wurtzite aluminum nitride [P63mc], (10-10) biaxial strain, ε∥ = +1.6%, ε⊥ = 0 by MEAM (force field) => ΔE vs. the undeformed cell 8.311 meV atom⁻¹, mean in-plane stress (negative in compression) 7.680 GPa
SnPd2Au2Sb [Pmm2], at the lattice parameters of Au2In2SnSb by DFT (r2SCAN) => density of states within about 0.4 eV of the Fermi energy 0.485 states/eV per atom
In4AlBPAs5 [Cm] by DFT (PBEsol) => atomic volume 24.0 Å3/atom
Nb2TaTi3C6 [P2/m], sheared by +4.5% between the [100] and [001] axes by DFT (PBEsol) => density of states within about 0.4 eV of the Fermi energy 0.301 states/eV per atom, ΔE vs. the undeformed cell 15.02 meV atom⁻¹, τ 10.24 GPa
Cs4SnPI3 [P-6m2], +0.5% uniaxial strain along [0001] by LAK => computed energy band gap 0.00 eV
Ti2Hf2CN3 [R-3m] by DFT (r2SCAN) => atomic volume 10.8 Å3/atom
Pb4HgNi [I422] by DFT (PBEsol) => computed energy band gap 0.00 eV
ZrHf2GeO8 [R3m] by SevenNet-0 (machine-learned potential) => atomic volume 10.7 Å3/atom
marcasite iron disulphide [Pnnm], +1.6% [001] uniaxial strain by DFT (PBE) => ΔE vs. the undeformed cell 2.855 meV atom⁻¹, σ_uniaxial (tensile > 0) 4.202 GPa
CrCo3 [R-3m] by vdW-DF => density of states within about 0.2 eV of the Fermi energy 1.489 states/eV per atom, mean magnitude of the group velocity on the Fermi surface 2.592 10⁵ m/s, spin polarization around the Fermi energy -26.45 %, largest on-site spin moment 1.562 μB
tungsten disulphide [P63/mmc] by GFN1-xTB (tight binding) (remark: doubtful) => CBM effective mass 0.87 m₀
Ba2ZrTiO6 [P4mm] by DFT (PBEsol) (remark: without LO-TO splitting) => highest optical phonon frequency at Γ 754 cm^-1
MoWS6 [Pmma] by PET-OMAD-S (machine-learned potential) (remark: doubtful: it relaxed to a cell whose proportions differ from the given one's by over 8%) => atomic volume 28.4 Å3/atom
SnSiGe2 [Cm], -3% isotropic strain within the (100) plane by HSE03 (remark: doubtful: so small a gap may close between the k-points) => computed energy band gap 0.03 eV
WNbS2Se2, 2D sheet by DFT-LDA (remark: doubtful) => vacuum work function 5.57 eV
BiCo2Ba5O10 [Cm] by PBE+U => ΔEf -2.35 eV atom⁻¹